Calculations on Ir in place of one Ni atom 2.1 Å below the Al/Ni-terminated NiAl(110) surface with rev-vdW-DF2 yield a Δz of Ir from the topmost clean-surface atoms (positive outward) of -2.13 Å, a distance of Ir from the ideal lattice position of 0.01 Å, a nearest-neighbor Ir–Al distance of 2.53 Å, a nearest-neighbor Ir–Ni distance of 2.83 Å, an Ir Bader charge of -2.94 e and a maximum atomic displacement d_max in the host of 0.06 Å.